Computed values

DFT (PBEsol) gives Sc$_{3}$IrGaAl$_{2}$Ge$_{2}$ [Amm2] a D(E) averaged from about 0.2 eV below to about 0.2 eV above E$_{F}$ of 0.283 states/eV per atom, a polycrystalline shear modulus in the Voigt-Reuss-Hill approximation of 77.84 GPa, a Hill Young's modulus E$_{H}$ of 190.6 GPa, a Poisson's ratio (Hill) of 0.224, an aggregate compressional wave velocity V$_{P}$ of 5.830 km/s and a polycrystalline shear wave velocity of 3.476 km/s.
hybrid DFT (HSE06) gives RbCdIrBr$_{4}$Cl$_{2}$ [C2] a mean Cl–neighbor distance (2 nearest neighbors) of 2.512 angstrom and a mean Br–neighbor distance (2 nearest neighbors) of 2.633 angstrom.